Computed values

r2SCAN+rVV10 gives a short-circuited RuAl(110)/Hf0.5Zr0.5O2(001)/RuAl(110) capacitor with a ferroelectric Pca2_1 film (8 cation planes thick, ordered alloy, CsCl-type RuAl strained to fit the film, abrupt single-domain model, polarization counted from cubic fluorite, with 1/2 O added for each outermost cation at its top interface, at the bottom electrode) (remark: this method missed its lab check; includes any change in the interface's bonding) a Φn(P away from electrode) − Φn(P toward electrode) of -0.08 eV and a λ_eff of -0.006 Å.

r2SCAN+rVV10 predicts that a free-standing (001) slab of polar orthorhombic (Pca21) HfO2 with 2 cation layers (polar axis [001], H2O-covered surfaces (2 H2O/26 Å² each)) (remark: not checked against measurements; it may have no barrier to the lower form; only metastable) has a mean d(M–O_3c) at the P⁻ surface of 2.09 Å, a mean Bader charge qB of oxygen with 3 cation neighbours at the negatively polarised face of -1.29 e, an average M–(μ_2-OH) bond length at the P− surface of 2.21 Å and a mean q_Bader of OH bound to 2 cations (P− surface) of -0.68 e.

r2SCAN+rVV10 gives W/Pt(111) (single W adatom, 0.25 ML C) (remark: not checked against measurements; the program warned about an electronic state; the added element's arrangement is assumed) a hopping diffusion barrier E_hop along the lowest-barrier direction of 1.339 eV.

LAK on r2SCAN geometries predicts that an O atom (bonded to 1 In and 2 Ga; 3.75 Å from the defect) at interstitial H (charge -1; as a hydroxyl; nearest metals Ga at 2.4 Å, Ga at 2.4 Å, Ga at 2.5 Å, Ga at 2.7 Å and In at 2.9 Å) in non-crystalline In-Ga oxide of metal composition In:Ga = 1:2 (remark: such values missed their lab check; a learned potential made the glass; metals trap two of the electrons, and in HSE06 such forms are almost never as stable as charge +1; includes a lasting rearrangement of the glass) has an oxygen-17 quadrupolar coupling C_Q of 4.22 MHz.

HSE06-D3(BJ)//r2SCAN+rVV10 predicts that the reaction O-H* + P(NMe2)3 → O-P(NMe2)2* + HNMe2 (first ligand exchange) on hydroxylated α-Al2O3 (0001) with a bridging OH density of 15.3 nm⁻² (1.37 nm² surface cell) (remark: not checked against measurements) has a binding energy of the reactant to the surface (negative if bound) of -0.97 eV, a reaction energy from separated reactants to separated products of -0.63 eV, an energy change on going from infinitely separated reactants to surface-bound products, before any desorb of -1.19 eV and a ΔE_des (gaseous product) of 0.56 eV.

HSE06 ΔSCF on r2SCAN geometries predicts that the phosphorus-sulfur pair (P_N–S_N) in GaN (gallium(III) nitride) (charge +1, atom: S with 4 Ga at 2.23 to 2.27 Å, part of the defect) (remark: such values missed their lab check, which had only other elements) has a S 2p binding energy minus that of sulfur substituting for nitrogen in charge state +1 of -0.04 eV.

r2SCAN-D4//ωB97X-D3(BJ) predicts that the gas-phase silylation Pt(MeCp)(CH3)3 + Si2Cl6 → Pt(SiCl3)(MeCp)(CH3)2 + SiCl3CH3 (remark: not checked against measurements) has a 298 K reaction enthalpy of -168.4 kJ mol⁻¹.

LAK on r2SCAN geometries gives an In atom (bonded to 5 O; 3.66 Å from the defect) at an O vacancy holding one H (charge +1; as H on metal; the missing O was bonded to 2 In and 2 Zn; nearest metals In at 1.9 Å, Zn at 2.0 Å, Zn at 2.4 Å, In at 2.6 Å and Ga at 3.5 Å) in amorphous In-Ga-Zn-O (In:Ga:Zn = 5:1:3) (remark: such values missed their lab check, which had only other elements; a learned potential made the glass) a ¹¹⁵In quadrupolar coupling constant C_Q of -267 MHz.

HSE06 predicts that a germanium dangling bond back-bonded to three oxygen atoms near the interface of GeO2 with Ge(001) (3.7 Å into the amorphous GeO2 from interface 2, total charge 0, reaction: Ge• + H2O → Ge-OH + H) (remark: one path at one site in one model; the released atom ends up bonded, not free; not checked against measurements) has an energy at the top of the minimum-energy path relative to the unreacted neutral dangling bond and isolated H2O of 1.59 eV and an EFS − E(DB⁰) − E(H2O, gas) of -0.02 eV.

HSE06 gives gallium incorporated on the zirconium sublattice (Ga_Zr) in baddeleyite (zirconium oxide) (charge 0, spin 1/2, about C1 symmetry, nucleus: O with 3 Zr at 2.05 to 2.20 Å, 2.73 Å from the atom with the most spin) (remark: a lower, rearranged state exists) an isotropic ¹⁷O hyperfine constant A_iso of -10.1 MHz, a uniaxial hyperfine constant b of the oxygen-17 nucleus (A∥ = a + 2b) of -8.19 MHz, a Voronoi spin population of the atom of 0.046 electrons, an atomic s spin population ρs (PAW sphere) of 0.002 electrons and an integrated p spin density inside the atomic PAW sphere of 0.042 electrons.

HSE06 ΔSCF on r2SCAN geometries predicts that an In atom (neighbours O at 2.16, 2.22, 2.27, 2.32 and 2.49 Å; H at 1.78 Å; nearest metal Zn at 3.15 Å; 1.78 Å from the defect) at two interstitial H from a split H2 (charge 0; as one H on metal and a hydroxyl; the metals nearest to either H are In at 1.8 Å, In at 2.6 Å, In at 2.6 Å, In at 2.6 Å and In at 2.7 Å) in amorphous In-Ga-Zn-O (In:Ga:Zn = 4:1:1) (remark: not checked against measurements; a learned potential made the glass) has an In 3d core-level shift (CLS) from the mean In binding energy in the pristine film of 0.03 eV.

HSE06 on r2SCAN geometries predicts that a Ga atom (neighbours O at 1.84, 1.84 and 1.84 Å; H at 1.62 Å; nearest metal In at 2.98 Å; 1.59 Å from the defect) at an O vacancy holding one H (charge +1; as H on metal; the missing O was bonded to 1 In and 2 Ga; nearest metals Ga at 1.6 Å, In at 2.3 Å, Ga at 2.7 Å, Ga at 2.9 Å and Ga at 3.2 Å) in non-crystalline In-Ga oxide of metal composition In:Ga = 1:5 (remark: such values missed their lab check; a learned potential made the glass; includes a lasting rearrangement of the glass) has a ⁷¹Ga C_Q of 10.9 MHz and an EFG asymmetry parameter η of 0.27.

HSE06 on r2SCAN geometries gives an O atom (bonded to 3 In and 1 Zn; 3.23 Å from the defect) at an O vacancy with one H 4.2 Å away (charge +1; as H on metal; the missing O was bonded to 3 In and 1 Zn; the metals nearest to the vacant site are In at 2.0 Å, In at 2.3 Å, In at 2.5 Å, Zn at 2.6 Å and Zn at 2.6 Å) in amorphous In-Zn oxide (In:Zn = 1:1) (remark: such values missed their lab check; a learned potential made the glass) an oxygen-17 quadrupolar coupling C_Q of 2.23 MHz.

rev-vdW-DF2 gives the band of the bend of NH bonded to Hf and N (mixed with the twist of NH2 bonded to Hf and N; one mode per cell) at the reacting site after the step N-HfCl3* + N2H4 → N-HfCl2(NHNH2)* + HCl (earlier: HfCl4 binds at N-H and loses Cl as HCl) on β-phase Si3N4 (0001) surface with areal densities of 6.0 NH2/nm² and 6.0 NH/nm² (1.5 nm² supercell) (remark: such values missed their lab check in r2SCAN+rVV10; the product may have lower forms) a harmonic frequency ω of 1329 cm^-1.

PBEsol on HSE06 geometries gives the aluminum-magnesium pair (Al_C–Mg_C) in diamond (carbon) (charge +1, spin 1, about C3v symmetry, nucleus: C with 4 C at 1.49 to 1.55 Å, 1.49 Å from the atom with the most spin, mean of 3 alike) a ¹³C isotropic hyperfine parameter a_iso of -5.65 MHz, a dipolar ¹³C hyperfine coupling constant T (A∥ = a_iso + 2T) of 0.85 MHz and a Voronoi spin population of the atom of 0.005 electrons.

HSE06-D3(BJ)//r2SCAN+rVV10 gives the reaction Hf(OH)3* + F* + H2O(g) → Hf(OH)4* + HF(g) at a top Hf atom (originally bonded to 6 F) on HfF4(100) surface (surface unit cell of 1.52 nm²) (remark: not checked against measurements) a reaction energy ΔE for taking up the ligand of 0.38 eV.